DFT results

Calculations on orthorhombic SrIrAl2 [Cmcm, orthorhombic] with DFT (r2SCAN) yield a minimum iridium–aluminum bond distance d_min of 2.53 Å and a minimum strontium–iridium bond distance d_min of 3.09 Å.
Calculations on VRhGe [P4/nmm] with DFT (r2SCAN) yield a minimum rhodium–germanium bond distance d_min of 2.42 Å and a NN V–V separation of 2.53 Å.
Calculations on monoclinic Mg2Au2SbAs [Pm, monoclinic] with DFT (r2SCAN) yield a minimum gold–arsenic bond distance d_min of 2.69 Å, a minimum magnesium–gold bond distance d_min of 2.69 Å and a minimum gold–antimony bond distance d_min of 2.77 Å.
Calculations on monoclinic Cd3In2Cl8 [C2/m, monoclinic] with r2SCAN+rVV10 yield a minimum cadmium–chlorine bond distance d_min of 2.60 Å and a minimum indium–chlorine bond distance d_min of 2.99 Å.